Calculated properties

1. monoclinic Y4GaTeSe2 (P2/m), neutral gallium on the selenium site (Ga_Se) (site 2 of 2), 32-atom cell, chemical potentials of the pure elements: DFT-PBEsol formation energy 2.54 eV
2. monoclinic Ga6AlN7 (Cm), neutral gallium vacancy (V_Ga) (site 1 of 6), 28-atom cell, chemical potentials of the pure elements: DFT-PBEsol formation energy 7.54 eV
3. trigonal HfTa3Nb2N6 (P3m1), neutral nitrogen interstitial (N_i), 48-atom cell, chemical potentials of the pure elements: DFT-PBEsol formation energy 3.97 eV
4. SrPbHf2O6 (Imm2), neutral O vacancy (site 1 of 3), 30-atom cell, from the pure elements: SCAN (remark: doubtful: it includes the strain energy of another functional's geometry) formation energy 6.41 eV
5. Zr2BTe (P63/mmc), neutral Te vacancy, 32-atom cell, from the pure elements: rev-vdW-DF2 (remark: doubtful: it includes the strain energy of another functional's geometry) formation energy 3.48 eV
6. rhombohedral VMo2CrO6 (R3), neutral vanadium vacancy (Vac_V), 40-atom cell, chemical potentials of the pure elements: DFT-PBEsol formation energy 2.26 eV
7. trigonal TiWP2 (P-3m1), neutral titanium interstitial (Ti_i), 36-atom cell, chemical potentials of the pure elements: rVV10 (remark: doubtful: it includes the strain energy of another functional's geometry) formation energy 4.00 eV
8. CoPtZn2 (P4/mmm), neutral Pt vacancy, 32-atom cell, from the pure elements: r2SCAN+rVV10 formation energy 1.98 eV